Calculated properties

With r2SCAN meta-GGA, we obtain for Ca4Mg(1 1 0) (I4/m, tetragonal) (film 6.8 angstroms in thickness) a work function Φ of 2.9 eV. With DFT (PBEsol), we obtain for a (110)-oriented film of WMoPt4 (slab thickness of about 8 Å) a lattice parameter along the a axis of 3.895 Å, a unit-cell parameter b of 11.89 Å, a mean nearest-neighbor separation of 2.629 Å and a vertical distance between the top and bottom atoms of 5.777 Å. Calculations on V4AlS8 (F-43m) with DFT-LDA yield a D(E) averaged from about 0.4 eV below to about 0.4 eV above E_F of 0.666 states/eV per atom. With r2SCAN+rVV10, we obtain for a neutral Se-on-Pd antisite (next to 6 Se) in Pd3Se4 (R-3m) (28-atom cell, Pd-rich) a formation energy of 2.3 eV. Calculations on Ru3CuAl8 (C2/m, monoclinic) with optB86b-vdW yield a D(E) averaged from about 0.4 eV below to about 0.4 eV above E_F of 0.255 states/eV per atom. Calculations on a (100)-oriented film of NiAl2 (~8 Å thick ({100} of the parent tetragonal lattice), outermost Al replaced by Si) with HLE17 yield a work function Φ of 5.4 eV. Calculations on a substitutional vanadium impurity at the W site in orthorhombic WO3 (Pbcn, orthorhombic) (1 of 8 replaced) with r2SCAN meta-GGA (remark: doubtful) yield a total spin moment per cell of 0.334 μB and a highest spin moment of any atom of 0.076 μB. Calculations on Sc4TeSe (Cmcm, orthorhombic) with PET-OMat-S (machine-learned potential) yield an incompressibility of 72 GPa. Calculations on Ni substituting for Zn (next to 1 Al, 8 Au and 5 Zn) in Au5Zn4Al (P4/mmm) (1 in 16) with r2SCAN+rVV10 yield a substitutional energy of 0.2 eV. Calculations on V(Mn)^{0} in Cs2MnSe2 (Ibam, orthorhombic) (supercell size: 30 atoms, reference: pure elements) with DFT (PBEsol) (remark: not the ground state) yield a formation energy of 0.9 eV. Calculations on Hf(In) (site 2 of 3) in In3Al5P6As2 (Pm, monoclinic) (1 of 6 replaced) with SevenNet-l3i5+D3(BJ) (machine-learned potential) yield a substitutional energy of -0.4 eV. Calculations on Ca2Ni(0 1 0) (Pnma, orthorhombic) (film 9.9 angstroms in thickness) with MACE-MPA-0 (machine-learned potential) yield a surface formation energy of 0.6 J/m². Measurements on bulk SiO2 (phase not stated) find a band gap of 9.0 eV (300 K). Calculations on the (101) surface of α-cristobalite SiO2 (P41212) (4.1 Å film) with HISS yield a computed E_g of 8.4 eV. With DFT (PBEsol), we obtain for a neutral Ru vacancy (site 2 of 2) in Y3RuO6 (R-3) (40-atom cell) an average nearest-neighbor outward relaxation at the defect site of 0.375 Å and a displacement d_max of the most displaced host atom of 0.431 Å. Calculations on LaPdGa2Si(1 0 0) (Imm2, orthorhombic) (film 4.2 angstroms in thickness) with DFT (PBEsol) yield a surface formation energy of 1.3 J/m². Calculations on Rh3Ni7(1 0 0) (C2/m, monoclinic) (film 12.7 angstroms in thickness) with DFT (PBEsol) yield a mean nearest-neighbor separation of 2.468 Å, a vertical distance between the film's topmost and bottommost nuclei of 11.28 Å and a min. internuclear distance of 2.402 Å.